| Formula | Space group | Method | Remark | Result |
|---|---|---|---|---|
| Sc₂SBr₂(101̄0) | P3m1, No. 156 | r2SCAN+rVV10 | perhaps lowered by a distortion | surface energy 0.18 J/m2 |
| ZrMnAl | Amm2, No. 38 | r2SCAN+rVV10 | - | plasma frequency along a 1.79 eV; plasma frequency along b 2.29 eV; plasma frequency along c 2.20 eV; highest plasma frequency of any direction 2.29 eV; excess of the majority spin's squared plasma frequency over the minority's 1.6 eV² |